DFT results

* tetragonal Si2BP (I-42d, no. 122): DD-RSH-CAM calculated excess of the least direct gap over the band gap by DD-RSH-CAM 0.00 eV
* rhombohedral AlCdSbS (R3m, no. 160): DD-RSH-CAM with spin-orbit coupling calculated excess of the least direct gap over the band gap by DD-RSH-CAM 0.00 eV
* Ca3Al3N5 (P-1): DD-RSH-CAM calculated excess of the least direct gap over the band gap by DD-RSH-CAM 0.16 eV
* monoclinic SnZrO4 (P2/c, no. 13): DD-RSH-CAM with spin-orbit coupling calculated excess of the least direct gap over the band gap by DD-RSH-CAM 0.06 eV
* K2Te3 (Cmc21): DD-RSH-CAM with spin-orbit coupling calculated excess of the least direct gap over the band gap by DD-RSH-CAM 0.01 eV
* orthorhombic Al2GaN3 (Cmc21, no. 36): DD-RSH-CAM with spin-orbit coupling calculated excess of the least direct gap over the band gap by DD-RSH-CAM 0.00 eV
* wurtzite-stannite HgCu2SiS4: DD-RSH-CAM with spin-orbit coupling calculated excess of the least direct gap over the band gap by DD-RSH-CAM 0.02 eV
* trigonal AlGeP (P3m1, no. 156): DD-RSH-CAM with spin-orbit coupling calculated excess of the least direct gap over the band gap by DD-RSH-CAM 0.58 eV
* ZrSiO4 (I41/amd): DD-RSH-CAM with spin-orbit coupling calculated excess of the least direct gap over the band gap by DD-RSH-CAM 0.32 eV
* tetragonal AsI7 (P-421m, no. 113): DD-RSH-CAM with spin-orbit coupling calculated excess of the least direct gap over the band gap by DD-RSH-CAM 0.00 eV
* tetragonal Zr3GeO8 (I-42m, no. 121): DD-RSH-CAM with spin-orbit coupling calculated excess of the least direct gap over the band gap by DD-RSH-CAM 0.20 eV
* monoclinic Ga7Li2 (Cm, no. 8): DD-RSH-CAM with spin-orbit coupling calculated excess of the least direct gap over the band gap by DD-RSH-CAM 0.62 eV
* monoclinic VCa2N3 (C2/c, no. 15): DD-RSH-CAM calculated excess of the least direct gap over the band gap by DD-RSH-CAM 0.08 eV
* Mg2ScSbO6 (R3): DD-RSH-CAM with spin-orbit coupling calculated excess of the least direct gap over the band gap by DD-RSH-CAM 0.04 eV
* chalcopyrite zinc silicon diarsenide (I-42d, no. 122): DD-RSH-CAM with spin-orbit coupling calculated excess of the least direct gap over the band gap by DD-RSH-CAM 0.00 eV
* trigonal Zn3La3Ge2SbO14 (P321, no. 150): DD-RSH-CAM with spin-orbit coupling calculated excess of the least direct gap over the band gap by DD-RSH-CAM 0.05 eV